formula & space group & case & theory & result & observed \\
\hline
calcium aluminum telluride (CaAl$_2$Te$_4$) & No. 97 & - & G0W0 with spin-orbit coupling & theoretical band gap E$_g$ 2.40 eV & - \\
β-tricalcium dinitride & - & - & r²SCAN & E$_{form}$ -0.94 eV/atom & Ca3N2 (Ia-3): formation enthalpy -108.2 kcal/mol (298 K) \\
Ag$_2$SiSe$_3$ & No. 36 & - & r2SCAN+rVV10 & theoretical band gap E$_g$ 0.92 eV & - \\
Zn$_4$Ga$_2$TaSbN$_8$ & No. 6 & - & r²SCAN & net magnetization 0.00 μ_B/atom & - \\
lanthanum nickel fluoride (LaNiF$_6$) & No. 2 & - & r2SCAN+U & E$_{form}$ -3.15 eV/atom & - \\
titanium nitride (Ti$_8$N$_7$) & No. 12 & - & r²SCAN & volume 10.1 Å³ per atom & - \\
barium niobium oxide (BaNb$_3$O$_6$) & No. 182 & - & r²SCAN & E$_{form}$ -2.86 eV/atom & - \\
scandium nickel arsenide (ScNiAs) & No. 189 & - & r²SCAN & theoretical band gap E$_g$ 0.00 eV & - \\
SiN2 & Pa-3 & - & HSE06 & theoretical band gap E$_g$ 6.76 eV & - \\
Ta3Ge & P42/n & (110) surface & r²SCAN & energy of hydrogen adsorption with the regularized-restored SCAN (r²SCAN) functional -0.99 eV; energy of sulfur adsorption with the regularized-restored SCAN (r²SCAN) functional -2.60 eV; difference in adsorption energies (H minus S) at the r²SCAN level 1.61 eV & - \\
CeZnAsN & P4/nmm & - & r2SCAN+rVV10 & theoretical band gap E$_g$ 0.36 eV & - \\
lithium rhodium hydride (Li$_4$RhH$_4$) & No. 87 & (101)-oriented surface & r²SCAN & E$_{vac}$ − E$_F$ 2.56 eV & - \\